Computed values

DFT (PBEsol) gives the (110) face of ZrTi₂N₂O (I4mm) (4.4 Å thick) a density of electronic states g(E) within roughly 0.2 eV on either side of the Fermi level of 0.584 states/eV per atom.
DFT-LDA gives the (110) surface of B2 ScAg (Pm-3m) (12.2 Å film) a work function Φ of 3.86 eV.
SevenNet-0 (machine-learned potential) predicts that the (100) face of rutile GeO₂ (P4₂/mnm) (8.9 Å thick) has a surface energy γ of 0.78 J m⁻².
DFT (PBEsol) gives the (100) surface of Cd5S4Se (Imm2) (6.2 Å film) a valence band maximum below the vacuum level of 5.81 eV.
DFT-LDA predicts that a neutral Te-on-Mo antisite (next to 6 Se) in MoSeTe (P-6m2) (24-atom cell, from the pure elements) (remark: doubtful: it includes the strain energy of another functional's geometry) has a formation energy of 4.05 eV.
DFT (PBEsol) gives the (100) face of Ba₂PbAs₂ (Cmc2₁) (4.5 Å thick) a valence band maximum below the vacuum level of 2.57 eV.
DFT-LDA predicts that the (110) face of RuCuAl₂ (Cmme) (8.7 Å thick) has a density of electronic states g(E) within roughly 0.2 eV on either side of the Fermi level of 0.521 states/eV per atom.
optB88-vdW predicts that Pt2Ge3 (Pnma) has a density of electronic states g(E) within roughly 0.4 eV on either side of the Fermi level of 0.257 states/eV per atom.